First-principles data

| crystal | case | functional | remark | Gibbs free energy of the product complex relative to the separated reactants at 25 °C [kJ mol⁻¹] |
|---|---|---|---|---|
| HF/H3O⁺ attack on the Si-O bond of Si(C(CH3)3)(OH)2-OSiH3 in water (cluster model of a low-k dielectric or a silane monolayer) | 3 further explicit waters, etchant at 1 mol/L, its parts already together, associative path | ωB97M-V/C-PCM//B3LYP-D4 | this method missed its lab check | 7.6 |
| reaction of Ti(OH)F2–OTi(OH)3 (model compound for TiO2) with HF and the H3O⁺ ion that cleaves the Ti–O linkage in water | 3 further explicit waters, etchant at 1 mol/L, its parts already together, a path on which the metal first binds the new group | LC-ωPBE-D3(BJ)/SMD//B3LYP-D4 | this method missed its lab check; includes the metal's uptake of water; the metal may hold too few waters; forms with a further bridge, which can be much lower, were left out | -51.5 |
| the aqueous cleavage of the Si-Si bond of Si(SiH3)F2-SiH3 (a cluster model of silicon) by HF2⁻ | 6 further explicit waters, etchant at 1 mol/L, associative path | ωB97M-V/C-PCM//B3LYP-D4 | this method missed its lab check | -131.1 |
| Ge-O bond breaking by H3PO4(aq) in GeO2 modeled as a Ge(OGeH3)2(OH)-OGeH3 cluster | 3 further explicit waters, etchant at 1 mol/L, associative path | PBE0-D3(BJ)/SMD//B3LYP-D4 | this method missed its lab check | 9.3 |